Calculated properties

With HISS, we obtain for interstitial oxygen near the interface between amorphous ZrO2 and the underlying amorphous Al2O3 (5.1 Å inside a-Al2O3 from interface 2, coordinated by 2 O (q = +2) or 3 Al (q = -2)) (remark: one site in one model; the defect moves or rebonds away from this site; not converged with the cell's size; the same calculation in HSE06 missed its lab check) a Fermi level above the amorphous ZrO2 VBM at which charge states 0 and -2 have equal formation energy of 2.43 eV.